Calculated properties

MgCu in P4mm, (110) surface, 8.8 Å film by DFT (r2SCAN) => electronic density of states near the Fermi level (within about 0.2 eV) 0.348 states/eV per atom